Computed values

compound	space group	system	functional	energy relative to the unstrained structure [meV atom⁻¹]	mean biaxial stress (tension positive) [GPa]
ordered Hf₀.₅Zr₀.₅O₂	P-4m2	+4.5% biaxial strain in the (001) plane	revPBE	70.21	20.12